DFT results

acid hydrolysis of the Si–O bond in the SiO2 cluster model Si(OH)3-OSiH3 by aqueous H3O⁺, 1 further explicit water, etchant at 1 mol/L, associative path | ωB97M-V/SMD//B3LYP-D4 (remark: this method missed its lab check; with so few waters the separated reactants lie too high, so the etchant seems too reactive) | gas-phase electronic energy component of the Gibbs free energy of activation at 25 °C -78.2 kJ/mol | implicit solvation contribution to the free energy barrier at 25 °C 90.2 kJ/mol | zero-point energy contribution to the Gibbs free energy of activation at 25 °C 16.5 kJ/mol | finite-temperature enthalpy correction to the Gibbs free energy barrier (without ZPVE) at 25 °C -0.7 kJ/mol | −TΔS‡ at 25 °C 47.6 kJ/mol
the aqueous cleavage of the Ge-H bond of GeH(SiH3)(OH)-H (a cluster model of SiGe) by OH⁻, 3 further explicit waters, etchant at 1 mol/L, associative path | ωB97M-V/SMD//B3LYP-D4 (remark: this method missed its lab check; rough, as its top isn't a saddle; ωB97M-V's barriers for Ge and SiGe are far above those from measured etch rates) | gas-phase electronic energy component of the Gibbs free energy of activation at 25 °C 9.6 kJ/mol | implicit solvation contribution to the free energy barrier at 25 °C 29.2 kJ/mol | zero-point energy contribution to the Gibbs free energy of activation at 25 °C 4.9 kJ/mol | finite-temperature enthalpy correction to the Gibbs free energy barrier (without ZPVE) at 25 °C -3.3 kJ/mol | −TΔS‡ at 25 °C 59.2 kJ/mol
acid hydrolysis of the In–P bond in the InP cluster model In(OH)2(H2O)-PH2 by aqueous H3O⁺, 3 more waters included explicitly, 1 mol dm⁻³ etchant, proceeds by hydrolysis | ωB97M-V/SMD//B3LYP-D4 (remark: this method missed its lab check; the metal has fewer neighbors than in many solids, so may react far more easily than its film; the metal may hold too few waters; ωB97M-V's barriers on metals are below measured ones) | gas-phase electronic energy component of the Gibbs free energy of activation at 25 °C 175.4 kJ/mol | implicit solvation contribution to the free energy barrier at 25 °C -55.0 kJ/mol | zero-point energy contribution to the Gibbs free energy of activation at 25 °C -18.2 kJ/mol | finite-temperature enthalpy correction to the Gibbs free energy barrier (without ZPVE) at 25 °C -1.2 kJ/mol | −TΔS‡ at 25 °C 0.8 kJ/mol
Ge-O bond-breaking step for Ge (cluster model GeH(GeH3)2-OH) reacting with HCl in water, reactants plus 3 explicit H2O, preformed etchant complex conc. 1 M, associative mechanism | ωB97M-V/SMD//B3LYP-D4 (remark: this method missed its lab check) | gas-phase electronic energy component of the Gibbs free energy of activation at 25 °C -43.3 kJ/mol | implicit solvation contribution to the free energy barrier at 25 °C 13.7 kJ/mol | zero-point energy contribution to the Gibbs free energy of activation at 25 °C -1.7 kJ/mol | finite-temperature enthalpy correction to the Gibbs free energy barrier (without ZPVE) at 25 °C 2.1 kJ/mol | −TΔS‡ at 25 °C 48.8 kJ/mol